Task: estimate the r2SCAN on HSE06 geometries result for the point defect Mo(Zr) in monoclinic ZrO2 in P2_1/c (0 charge state, S = 1, near-C1 symmetry).
Answer: total spin population on the Mo atoms 1.59 electrons, total spin population on the O atoms 0.34 electrons and total spin population on the Zr atoms 0.06 electrons